DFT results

indium gallium phosphide In2GaP3 in P3m1, -2.25% biaxial strain parallel to (0001) | DFT-r2SCAN | ε⊥ (normal to the (0001) plane): 1.218 %
CdI2-type hafnium disulfide, -0.75% biaxial strain parallel to (0001) | r²SCAN+D3(BJ) | ε⊥ (normal to the (0001) plane): 0.320 %
In3Te4 in R-3m, +1% biaxial strain in the (0001) plane | rVV10 | ε⊥ (normal to the (0001) plane): -1.315 %
ordered AlP0.5Sb0.5 in P3m1, +3% biaxial strain parallel to (0001) | DFT-r2SCAN | ε⊥ (normal to the (0001) plane): -1.202 %
PtSrTeO6 in P312, -3% biaxial strain parallel to (0001) | DFT-r2SCAN | ε⊥ (normal to the (0001) plane): 3.332 %
Sc-Zn-Al compound Sc2ZnAl3 in R-3m, +1.5% biaxial strain parallel to (0001) | DFT-r2SCAN | ε⊥ (normal to the (0001) plane): -0.608 %
cobalt aluminum germanide Co2AlGe2 in P-3m1, +2% biaxial strain parallel to (0001) | DFT-r2SCAN | ε⊥ (normal to the (0001) plane): -1.042 %
TiTe2 (titanium ditelluride) in P63mc, +1.5% biaxial strain parallel to (0001) | r²SCAN+D3(BJ) | ε⊥ (normal to the (0001) plane): -1.255 %
nickel boride NiB4 in R-3m, -1% biaxial strain parallel to (0001) | DFT-r2SCAN | ε⊥ (normal to the (0001) plane): 0.645 %
SnGeSiO6 in P312, -4.5% biaxial strain in the (0001) plane | DFT-r2SCAN | ε⊥ (normal to the (0001) plane): 3.733 %
HfSe2 (hafnium diselenide) in R-3m, -3% biaxial strain parallel to (0001) | HSE06+D3 | ε⊥ (normal to the (0001) plane): 1.190 %
TeP2O6F2 in P-3, -1% biaxial strain parallel to (0001) | HSE06+D3 | ε⊥ (normal to the (0001) plane): 1.140 %
CdI2-type tin diselenide, +3% biaxial strain parallel to (0001) | r²SCAN+D3(BJ) | ε⊥ (normal to the (0001) plane): -2.984 %
In2Ga6Se7S in P3m1, +0.5% biaxial strain in the (0001) plane | r²SCAN+D3(BJ) | ε⊥ (normal to the (0001) plane): -0.296 %
ordered Mg0.8Zn0.2O in R-3m, +0.8% biaxial strain parallel to (0001) | DFT-r2SCAN | ε⊥ (normal to the (0001) plane): -0.348 %
La2Cs2SSe3 in P3m1, -0.75% biaxial strain parallel to (0001) | DFT-r2SCAN | ε⊥ (normal to the (0001) plane): 0.511 %